According to r2SCAN+U and HSE06, Mn2Te3O8 (C2/c) has an ion-clamped dielectric constant of 3.75, an ionic permittivity of 12.9, an index of refraction of 1.94, a linear birefringence of 0.210, an electronic zero-frequency reflectivity R(0) of 0.102 and an α$_{el}$ of 23.6 Å³ per formula unit.